DFT results

At the optB88-vdW level, orthorhombic Pd8CuAu (Cmmm, #65) (remark: doubtful: it includes the strain energy of another functional's geometry) shows an energy of mixing from Pd4Cu and Pd4Au in the I4/mmm structure of -1.694 meV/atom.